Simulation summary

1. Sr₃CdIrO₆ in R3̄c, -0.8% (0001) biaxial strain: LDA net magnetization 0.06 μB per atom
2. CuMnO₂ in C2/m, ε_[010] = +1.5%, uniaxial: PBE (remark: doubtful: the smearing may have much effect on the result) net magnetization 1.00 μB per atom